Calculated properties

When MnO₅Se (C2/c) is calculated with r2SCAN+U, the Mn phonon band center is 322 cm⁻¹, the Se phonon band center is 333 cm⁻¹ and the O phonon band center is 461 cm⁻¹.
When Cu₂As₂Se₅ (C2/m) (evaluated at temperature T = 300 K) is calculated with r2SCAN+rVV10 (remark: metallic, and in good metals electrons carry most of the heat; the lattice part leaves out scattering by electrons, so may be too high), the lattice component of thermal conductivity (κl) is 1.1 W/(m·K), the isotopically pure lattice thermal conductivity is 1.1 W/(m·K), the lattice thermal conductivity at a grain size of 100 nm is 0.92 W/(m·K), the thermal diffusivity α (lattice only) is 0.64 mm²/s, the CV/V is 1.72 MJ/(m³ K) and the heat-capacity-weighted anharmonic linewidth (% of frequency) is 6.7.